- MeOH adsorbed on bare β-Mo2N(001), coverage 0.69 per nm², intact: r²SCAN+rVV10 (remark: the surface is metastable, as it has a lower form) shortest bond from adsorbate O to surface Mo 2.25 Å, largest change in C-O bond length on adsorption 0.020 Å, largest change in O-H bond length on adsorption 0.007 Å, largest change in C-H bond length on adsorption -0.005 Å
- benzaldehyde adsorbed on Mo(110), with half a layer of O in threefold hollows (2×1), coverage 0.89 per nm², intact: vdW-DF2 shortest bond from adsorbate O to surface Mo 2.13 Å